Computed values

Within LAK on r2SCAN geometries, diamond-structure Ge (Fd-3m) in which Te replaces 1.56% of the atoms (N_Te = 6.8×10²⁰ cm⁻³) (periodic arrangement of neutral dopant atoms, undoped bulk r2SCAN cell dimensions, without spin-orbit coupling, E_CBM evaluated at L) (remark: not checked against measurements) is found to have a proportion of the CBM wavefunction residing on Te of 3.0 % and a minority-spin CBM minus majority-spin CBM of 0.009 eV.